formula & symmetry & case & theory & remark & result \\
\hline
Y$_{4}$Ga$_{2}$O & I4/mmm, No. 139 & (100)-oriented surface, 9.0 Å thick film & GGA-PBEsol & doubtful: the cells may differ in a second way, such as a distortion that only some of them made, so their differences needn't come from the stated change & surface energy per unit area 1.2 J m-2 \\
NiBi$_{4}$ & P4/nbm, No. 125 & (100)-oriented surface, 9.7 Å thick film & HISS+SOC & - & electronic DOS in a window of about ±0.2 eV centered on the Fermi energy 0.417 states/eV per atom \\
ScIn2N3 & Cc & Mg substituting for In (site 2 of 2), 1 in 12 & r²SCAN & - & theoretical largest energy gap near the Fermi level 1.637 eV; theoretical occupied-unoccupied gap 0.000 eV \\
ScZrRuGa & P4mm, No. 99 & neutral oxygen interstitial defect, 32-atom supercell & HSE & - & electronic DOS in a window of about ±0.4 eV centered on the Fermi energy 0.241 states/eV per atom \\
GaSF & R3m, No. 160 & - & HISS & - & theoretical energy band gap 5.2 eV \\
Ti2TaSn & P42/mmc & neutral Ta vacancy, 32-atom cell & HISS & - & electronic DOS in a window of about ±0.4 eV centered on the Fermi energy 0.897 states/eV per atom \\
Hf2Ni4ZnAl & P-3m1 & (11-20) surface, 10.1 Å film & GAM & - & electronic DOS in a window of about ±0.2 eV centered on the Fermi energy 0.696 states/eV per atom \\
Heusler MnCo$_{2}$Si & Fm$\bar{3}$m, No. 225 & germanium-on-manganese substitution, 1 of 8 replaced & HSE & doubtful: it includes the strain energy of another functional's geometry & energy of substitution 0.6 eV \\
Hf$_{4}$Se$_{7}$S & Pm, No. 6 & - & HSE06+D3(BJ) & - & theoretical energy band gap 0.8 eV \\
In2F3 & C2/m & (110) surface, 8.2 Å film & rVV10 & - & E$_{vac}$ − E$_{CBM}$ 3.8 eV \\
HfZr$_{2}$Pd & P4/mmm, No. 123 & nickel-on-palladium substitution, 1 of 8 replaced & HSE & doubtful: it includes the strain energy of another functional's geometry & energy of substitution 1.1 eV \\
Sr2ZnS3 & Pnma & - & HSE & - & theoretical largest energy gap near the Fermi level 3.383 eV; theoretical occupied-unoccupied gap 3.383 eV \\
rhombohedral LaK$_2$RbI$_6$ & #146 & neutral I-site vacancy (site 2 of 2), 30-atom simulation cell, with respect to the elemental phases & HSE & doubtful: it includes the strain energy of another functional's geometry & ΔE$_{f}$ 3.6 eV \\
Ga$_{2}$B$_{3}$P$_{5}$ & Cm, No. 8 & - & PET-OMat-S (machine-learned potential) & - & heat of formation -0.2 eV/atom \\
MgLaPd$_{2}$Zn & I$\bar{4}$m2, No. 119 & (100)-oriented surface, 8.0 Å thick film & HSE & - & E$_{vac}$ − E$_{F}$ 3.6 eV \\
In$_{6}$N$_{3}$PAs$_{2}$ & P31m, No. 157 & - & SevenNet-l3i5 (machine-learned potential) & - & single-crystal elastic constant C44 17.57 GPa; Voigt-Reuss-Hill Poisson ratio ν$_{VRH}$ 0.361; empirically estimated Vickers hardness 3.355 GPa; longitudinal wave velocity of the polycrystalline aggregate 4.163 km s⁻¹; speed of sound (shear waves, polycrystal) 1.944 km s⁻¹; Θ$_{D}$ (elastic) 234.5 K \\
Zr$_{3}$HfO$_{8}$ & Pmm2, No. 25 & neutral interstitial hafnium, 24-atom supercell & r2SCAN+rVV10 & - & theoretical largest energy gap near the Fermi level 1.891 eV; theoretical occupied-unoccupied gap 0.545 eV \\
Y$_{2}$ScIn$_{3}$Se$_{6}$ & C2/m, No. 12 & (010)-oriented surface, 12.0 Å thick film & HISS & - & theoretical energy band gap 1.4 eV \\
Zr$_{6}$CuAs$_{2}$ & P$\bar{6}$2m, No. 189 & (10$\bar{1}$0)-oriented surface, 6.4 Å thick film & r²SCAN & - & E$_{vac}$ − E$_{F}$ 3.7 eV \\
Ba$_{3}$CaMg$_{2}$ & P4/mmm, No. 123 & neutral vacancy on the magnesium sublattice, 24-atom cell, chemical potentials of the pure elements & vdW-DF-C09 & doubtful: it includes the strain energy of another functional's geometry & ΔE$_{f}$ 1.6 eV \\
Y$_{2}$Pd$_{6}$Sb$_{3}$ & P31m, No. 157 & tin-on-antimony substitution, 1 of 9 replaced & GGA-PBEsol & - & energy of substitution 0.1 eV \\
PtAu2Zn & P4mm & Ni substituting for Zn, 1 in 8 & HSEsol & - & electronic DOS in a window of about ±0.4 eV centered on the Fermi energy 0.260 states/eV per atom \\
Au$_{3}$InGaSn & P2$_{1}$/m, No. 11 & neutral vacancy on the gold sublattice (next to 3 Au, 3 Ga, 3 In and 1 Sn), 24-atom supercell & r2SCAN+SOC & - & electronic DOS in a window of about ±0.4 eV centered on the Fermi energy 0.337 states/eV per atom \\
AgAlTe$_{2}$ & Pmn2$_{1}$, No. 31 & (010)-oriented surface, 8.8 Å thick film & HSE & - & mean nearest-neighbour distance 2.605 Å; film thickness measured between the outermost atomic centers 6.985 Å; smallest interatomic separation 2.502 Å \\